Simulation summary

formula	space group	case	theory	remark	result
pristine (001) facet of m-HfO2	-	N atom (bonded to N) of intact adsorbed N2, adsorbate coverage of 0.95 per nm²	PBEsol ΔSCF on r²SCAN+rVV10 geometries	its lab check passed, but had no case like this; the surface is metastable, as it has a lower form; less sure, as electrons probably drifted into a level that the hole pulls down	core-level N 1s binding energy (from the vacuum level of the adsorbate-free surface, calibrated to one measured line) 407.58 eV
a-In–Ga–Zn–O with cation ratio In:Ga:Zn = 3:2:1	-	O atom (neighbours Ga at 1.81 Å (which has 4 O), Zn at 1.94 Å (3 O), In at 2.09 Å (5 O); 2.86 Å from the defect) at an O vacancy (charge 0; the missing O was bonded to 1 Ga and 3 Zn; nearest metals Zn at 1.6 Å, Ga at 1.7 Å, Zn at 2.3 Å, Zn at 2.5 Å and In at 3.2 Å)	r²SCAN with a full core hole	such values missed their lab check; a learned potential made the glass	shift of the onset of the O K-edge absorption (relative to the same atom without the defect) 0.30 eV; shift of the centroid of the O K-edge absorption (relative to the same atom without the defect) -0.04 eV
α-cristobalite SiO2(101) with 4.9 single silanols per nm²	-	etch step (*CH2)SiF3 + HF(g) → *CH3 + SiF4(g) (HF breaking the last Si-C back bond), 1.63 nm² cell	r²SCAN+rVV10	-	highest occupied level of the slab (before the step, relative to vacuum) -8.29 eV; lowest unoccupied level of the slab (before the step, relative to vacuum) -1.57 eV; change in the cell's outward dipole (at the transition state, from the surface before the step) -0.17 e Å
bare θ-TaN(0001), ending in Ta	-	surface Ta atom (bonded to 3 N, and to 2 Cl of the adsorbate; level with the adsorbate-free surface's top heavy atom; one of 2 alike) beside reacted MoCl5 (split into Cl2Mo (on Ta) and 3 × Cl (on Ta)), coverage 1.12 per nm²	RPBE ΔSCF on r²SCAN+rVV10 geometries	its lab check passed, but had no case like this; the surface is metastable, as it has a lower form; its calibration, in a metal, may not carry over; other products may be lower	core-level Ta 4f7/2 binding energy (from the Fermi level, calibrated to one measured line) 23.04 eV
Ni_S point defect in suspended monolayer 1T-HfS2	-	-	HSE06	such sites, shapes and spins missed their lab check	net spin moment (charge +2) 2 μB; distance from the Ni atom to its nearest neighbour, S (charge +2) 2.30 Å; height of the Ni atom above the sheet's outer atomic plane (charge +2) 0.40 Å; Bader charge of the Ni atom (charge +2) 0.20 e; net spin moment (charge +1) 1 μB; distance from the Ni atom to its nearest neighbour, S (charge +1) 2.52 Å
RuCp2 adsorbed on bare tetragonal SrTiO3(001), TiO2-ended	-	molecular adsorption, coverage 0.83 nm⁻²	r²SCAN+rVV10	the real surface's reconstruction is left out	deformation energy of the surface 0.06 eV; deformation energy of the adsorbate 0.05 eV; interaction energy of the deformed adsorbate and surface -1.02 eV; nonlocal dispersion term of the adsorption energy -0.51 eV
gaseous InMe3(SMe2)	-	name: (dimethyl sulfide)trimethylindium	CCSD(T)//ωB97X-D3(BJ)	not checked against measurements	vertical ionization energy 8.50 eV; adiabatic ionization energy 7.48 eV
a-In–Ga–Zn–O with cation ratio In:Ga:Zn = 5:1:3	-	O atom (bonded to 2 In and 1 Zn at 2.02 to 2.05 Å), sample 5, generated by quenching, no defect introduced	LAK on r²SCAN geometries	such values missed their lab check; a learned potential made the glass; the sign means little, as η is near 1	quadrupole coupling C_Q of ¹⁷O 3.79 MHz
beta-gallium sesquioxide	C2/m	Al_Ga–Zn_Ga center, charge 0, spin 1/2, on the Ga site with 4 O at a mean 1.84 Å and the Ga site with 6 O at a mean 2.00 Å, about C1 symmetry, nucleus: Ga with 4 O at 1.83 to 1.86 Å, 3.22 Å from the atom with the most spin	r²SCAN on HSE06 geometries	-	quadrupole coupling eQVzz/h of ⁶⁹Ga 18.1 MHz; net spin on the atom (in its Voronoi cell) -0.003 electrons
aqueous-phase hydrolysis of the Si-O linkage by H3O⁺ in the Si(OSiH3)F2-OSiH3 cluster representing SiO2	-	1 further explicit water, etchant at 1 mol/L, associative path	ωB97M-V/C-PCM//B3LYP-D4	this method missed its lab check; in ωB97M-V/SMD it lies below a neighboring minimum, so is no barrier from that side; with so few waters the separated reactants lie too high, so the etchant seems too reactive	Gibbs energy of the first transition state relative to the separated reactants (Si-O forms, 25 °C) 88.5 kJ/mol
cobalt interstitial in amorphous Nb2O5	-	q = +2, mean over supercells	DD-PBE0 on r²SCAN geometries	not checked against measurements; a learned potential made the glass	barrier to migrate 10 Å from its lowest site 1.43 eV
platinum dialuminide	Fm-3m	F diffusing interstitially	RPBE on rescaled r²SCAN geometries	not checked against measurements; the lowest interstitial has a host atom off its site, which may take a high barrier to reach; in the undisturbed crystal it would dissolve less, bind to vacancies more strongly and perhaps move faster; an unconverged hop may be higher; reaching this path from the most stable site may cost more	migration barrier for diffusion in three dimensions (without zero-point energy) 0.64 eV; migration barrier for diffusion in three dimensions (with zero-point energy from r2SCAN) 0.62 eV
BN	F-43m	Pt on B's site	DD-RSH-CAM	spin-orbit coupling matters here, and is left out; less sure for a partly filled d or f shell	transition level above valence band (-1/-2) 5.25 eV; transition level below conduction band (-1/-2) 1.29 eV
Si-Cl bond cleavage in Si(SiH3)3-Cl (cluster model of halogen-etched Si) by aqueous OH⁻	-	with 1 more explicit water and 1 M etchant, direct path bypassing any adduct	ωB97M-V/SMD//B3LYP-D4	this method missed its lab check; with so few waters the separated reactants lie too high, so the etchant seems too reactive	electronic energy of the reactant complex relative to the separated reactants -18.1 kJ/mol; electronic energy of the product complex relative to the separated reactants -154.4 kJ/mol
CH adsorbed on the Si-terminated (011) surface of MnP-type RhSi (axes b < a < c) with 12.6 Si per nm² adsorbed beforehand	-	slab area 1.58 × 10⁻¹⁴ cm² per cell	rev-vdW-DF2	the search may have missed a lower arrangement of the layer	net Bader charge on the adsorbate -1.95 e; work function change on adsorption -0.05 eV; highest harmonic wavenumber of the adsorbate 2967 cm-1
CF3* → CF2* + F* on Ir(100)	-	-	r²SCAN+rVV10//rev-vdW-DF2	the same calculation in rev-vdW-DF2 missed its lab check	activation barrier from the adsorbed reactant 0.27 eV